First-principles data

Zn_i near the a-HfO2/a-InGaZn4O7 interface, 1.0 Å into the amorphous InGaZn4O7 from interface 2, bonded to 4 O at charge +2, Fermi level at the VBM of amorphous InGaZn4O7, against hcp Zn by HSE06 (remark: one site in one model; includes a wider rearrangement of the stack; the defect moves or rebonds away from this site; not converged with the cell's size; a hybrid's energy for a metal is a doubtful reference; not checked against measurements) -> formation energy (q = +2) -6.17 eV
near-interface V_C at the polar faces of 4H-SiC under nitrided SiO2, 1.3 Å into the 4H-SiC from interface 1, the Si face, (0001), of 4H-SiC against nitrided SiO2, at a site bonded to 4 Si, Fermi level at the VBM of 4H-SiC, against graphite by HSE06 (remark: one site in one model; not checked against measurements) -> formation energy (q = 0) 4.12 eV, formation energy (q = -1) 6.93 eV, formation energy (q = -2) 10.05 eV